Simulation summary

r²SCAN with semicore states run on reduced-density amorphous InGaZnO4 (ρ = 4.75 g cm⁻³), Ga atom (bonded to 4 O at 1.81 to 1.88 Å), sample 2, generated by quenching, no defect introduced (remark: such values missed their lab check; a learned potential made the glass) finished: quadrupole coupling C_Q of ⁷¹Ga = -19.2 MHz